DFT results

crystal & case & functional & remark & quadrupole coupling C_Q of ⁷¹Ga [MHz] \\
\hline
amorphous InGaZnO4 of low density (5.53 g/cm³) & Ga atom (bonded to 5 O at 1.85 to 2.05 Å), defect-free, quenched sample 1 & r²SCAN with semicore states & such values missed their lab check; a learned potential made the glass & -20.3 \\